Calculated properties

| crystal | case | method | remark | result |
|---|---|---|---|---|
| a free-standing (111) film of 6 cation layers cut from polar orthorhombic (Pca21) ZrO2 | polar axis c, 1×2 cell, with 2 × (OH⁻ added on the positive face and H⁺ added on the negative face), doped with 2 Al for Zr and 1 O vacancy per 92 Å² cell, dopants in the outermost cation layer at the polarization's negative face | r2SCAN+rVV10 | not checked against measurements; includes a lasting rearrangement of the host; sensitive to the arrangement of H | change on doping in the vacuum-level step (polarization's positive face minus polarization's negative face) -0.13 eV |
| vacuum-separated Hf0.5Zr0.5O2 (001) slab containing 6 cation layers and constructed from the monoclinic structure (space group P21/c) | Hf and Zr in alternate planes, 2×1 cell, bare, doped with 1 La for Hf and 1 interstitial H per 53 Å² cell, dopants in the middle layers | r2SCAN+rVV10 | not checked against measurements; its sign can depend on which middle layer the dopants took | change on doping in the vacuum-level step (face with the higher vacuum level before doping minus face with the lower vacuum level before doping) -0.23 eV |
| free-standing Hf0.5Zr0.5O2 slab (parent phase: polar orthorhombic Pca21, orientation: (111), cation layers: 6) | polar axis c, Hf and Zr in alternate planes, with 1 × (OH⁻ added on the positive face and H⁺ added on the negative face), doped with 1 Sr for Hf and 1 O vacancy per 45 Å² cell, dopants in the outermost cation layer at the polarization's positive face | LDA on r2SCAN+rVV10 geometries | not checked against measurements; includes a lasting rearrangement of the host; sensitive to the arrangement of H | change on doping in the vacuum-level step (polarization's positive face minus polarization's negative face) -0.96 eV |
| a free-standing (001) film of 6 cation layers cut from polar orthorhombic (Pca21) Hf0.5Zr0.5O2 | polar axis c, Hf and Zr in alternate planes, 1×2 cell, with 2 × (OH⁻ added on the positive face and H⁺ added on the negative face), doped with 2 Sm for Hf and 1 O vacancy per 53 Å² cell, dopants in the middle layers | r2SCAN on r2SCAN+rVV10 geometries | not checked against measurements; the doped film is only metastable; includes a rearrangement of a face; sensitive to the arrangement of H; its sign can depend on which middle layer the dopants took | change on doping in the vacuum-level step (polarization's positive face minus polarization's negative face) -1.14 eV |
| free-standing ZrO2 slab (parent phase: polar orthorhombic Pca21, orientation: (111), cation layers: 6) | polar axis c, 1×2 cell, 2 OH⁻ on the positive face and 2 H⁺ on the negative face, doped with 1 Si for Zr per 92 Å² cell, dopants in the middle layers | LDA on r2SCAN+rVV10 geometries | not checked against measurements; sensitive to the arrangement of H; its sign can depend on which middle layer the dopants took | change on doping in the vacuum-level step (polarization's positive face minus polarization's negative face) -0.37 eV |